compound & system & method & remark & nearest-neighbor distance from the molecule's Mo to inhibitor O [angstrom] & precursor Mo height relative to the top of the undisturbed layer (highest heavy atom) [angstrom] & sum of the Bader net atomic charges over the adsorbed molecule [e] \\
\hline
a-Al$_{2}$O$_{3}$ slab with 7.2 surface OH per nm² & MoOF4 adsorbed on a full inhibitor layer of acetic acid (bound by AcOH + OH* → C2H3O2* + H2O; 5.4 per nm²), surface cell area 1.11 nm² & r2SCAN+rVV10 & one patch of a glass that a learned potential made; the reference layer relaxed to a lower form; the slab has a lower form & 2.26 & 1.6 & -0.12 \\